GaNaK₂H₆ (Fm3̄m, #225) | r2SCAN+D3(BJ) (remark: doubtful: the cell and its end members may not have kept one structure) | K₃GaH₆–Na₃GaH₆ mixing energy (Fm3̄m endmembers as reference) -79.68 meV per atom
GaNa₂KH₆ (Fm3̄m, #225) | SG4 (remark: doubtful: the cell and its end members may not have kept one structure) | K₃GaH₆–Na₃GaH₆ mixing energy (Fm3̄m endmembers as reference) 111.3 meV per atom